First-principles data

Zn2Ag2GeSiTe6 (#1) by r2SCAN -> formation energy -0.17 eV per atom
Ni7Sr8H24 (#164) by r2SCAN -> density 4.80 g/cm3, ΔE vs. competing phases 35 meV atom⁻¹, E_coh per atom 3.10 eV per atom, DOS at the Fermi level 0.20 per eV per atom
LiNb2O4 (Pnnm) by r2SCAN (remark: the magnetic order is undecided) -> largest atom-resolved magnetic moment 0.04 μB, saturation magnetisation μ_0M_s 0.03 T, absolute spin polarisation at the Fermi level 44 %, E(lowest non-FM order) − E(FM) 0.0 meV per magnetic atom
BaMg4SnBi2 (R-3m), (10-14) surface by r2SCAN -> IP 3.60 eV
CoSbTe (#14) by r2SCAN -> magnetization M 0.00 Bohr magnetons per atom
(100) spinel cadmium aluminate surface (#227) by r2SCAN -> γ_surf 1.45 J/m2
Nd2WO6 (P212121) by r2SCAN+U with the gap of HSE06, with independent particles -> k (film, λ = 193 nm) 1.28, refractive index n of the film at 193 nm 2.15
SnZn2Cs4GeTe8 (#9), temperature: 300 by r2SCAN+rVV10 -> κ_L,c(300 K) from DFT (r2SCAN) + phonon BTE 0.18 W/m·K
MnS (P63/mmc), (21-30) surface by r2SCAN+U -> γ_surf 0.70 J/m2
GaCdCs3O4 (#19) by HSE06 -> calculated direct gap E_g^dir 3.56 eV, density 5.21 g/cm3, ΔE vs. competing phases -30 meV atom⁻¹
Cs2PbSbF (R3m) by HSE06 -> calculated direct gap E_g^dir 0.98 eV
MgGeTeO6 (#149) by r2SCAN -> shear modulus μ 148 GPa, tensile modulus 361 GPa
Bi3Pr3Li6Te4O24 (#214) by r2SCAN -> formation energy -2.01 eV per atom
Ti4Cu3Li2Na3O12 (#189) by r2SCAN+U -> B_0 110 GPa
KN3H (P1) by HSE06, of the electrons alone, at long wavelengths -> refraction index 1.454, optical anisotropy Δn 0.262
Ge4Se (#71) by HSE06 -> atomic volume 25.3 Å3/atom